Calculated properties

compound & symmetry & case & method & result \\
\hline
D019 MoCo3 & P63/mmc, #194 & Al_Mo, 25% Al & DFT-r2SCAN & unit-cell parameter a 5.053 Å; unit cell dimension c 4.061 Å; average distance from the impurity site to the 12 nearest atoms 2.528 Å; relative change in volume per atom -1.024 % \\
orthorhombic Ca3MgIn & Cmcm, #63 & - & DFT-HSE06 & calculated energy gap 0.00 eV \\